{"compound": "SnWO5", "space_group": "C2, no. 5", "system": "Bi_Sn, substituted fraction x = 1/4", "method": "GGA-PBEsol", "remark": "doubtful", "substitution energy [eV]": 2.53}
{"compound": "ordered In0.8Al0.2Sb", "space_group": "I-4, no. 82", "system": "Cd_Al, substituted fraction x = 1/4", "method": "BEEF-vdW", "remark": "doubtful: it includes the strain energy of another functional's geometry", "substitution energy [eV]": 0.52}